Compound; Symmetry; Case; Method; Remark; Result
Sn3Si2; No. 8; -3% (001) biaxial strain; r2SCAN meta-GGA; -; cell volume per atom 27 Å³/atom
Mg3CdZn2O6; No. 8; -1.2% (001) biaxial strain; PBEsol+U; doubtful: it includes the strain energy of another functional's geometry; strain energy E_s -0.109 meV per atom